Computed values

According to r²SCAN, NaScW2O8 in P2/c has a hole mass parallel to the c-axis of 2.0 m_0, an effective hole mass parallel to b of 7.0 m_0 and a hole effective mass along a of 31 m_0.

According to r2SCAN+rVV10, RbInThCl6 in P-31c has a basal-plane hole effective mass of 1.2 m_0 and a hole mass parallel to the c-axis of 1.3 m_0.

According to r²SCAN, SrBiPuO6 in P-31c has a basal-plane hole effective mass of 3.8 m_0 and a hole mass parallel to the c-axis of 10 m_0.

According to r2SCAN+U+rVV10, Fr2MnBr5 in I4mm has a basal-plane hole effective mass of 2.3 m_0 and a hole mass parallel to the c-axis of 1.1 m_0.

At the r²SCAN level, PbCrIO6 in P312 shows a basal-plane hole effective mass of 6.3 m_0 and a hole mass parallel to the c-axis of 10 m_0.

At the r2SCAN+rVV10 level, FrSnP in P63mc shows a basal-plane hole effective mass of 0.94 m_0 and a hole mass parallel to the c-axis of 0.14 m_0.

According to r²SCAN, SrCaO2 in R-3m has a basal-plane hole effective mass of 1.4 m_0 and a hole mass parallel to the c-axis of 1.6 m_0.

At the r2SCAN+rVV10 level, ScInO2Cl2 in Pmm2 shows an effective hole mass parallel to b of 0.84 m_0, a hole effective mass along a of 2.6 m_0 and a hole mass parallel to the c-axis of 6.3 m_0.

According to r²SCAN, CsAgTeF6 in P1 has a hole effective mass along [011] of 5.1 m_0 and a hole effective mass along a* of 30 m_0.

According to r2SCAN+rVV10, Tl2ZrI4Cl2 in C2/m has an effective hole mass parallel to b of 0.58 m_0, a hole mass parallel to the c-axis of 0.74 m_0 and a hole effective mass along a* of 13 m_0.

At the r²SCAN level, Ag3PbF7 in Cm shows a hole effective mass along a of 4.6 m_0, an effective hole mass parallel to b of 32 m_0 and an effective hole mass along the ab-plane normal of 34 m_0.

At the r2SCAN+U level, Cu2FeIrO4 in P-3m1 shows a basal-plane hole effective mass of 2.3 m_0 and a hole mass parallel to the c-axis of 18 m_0.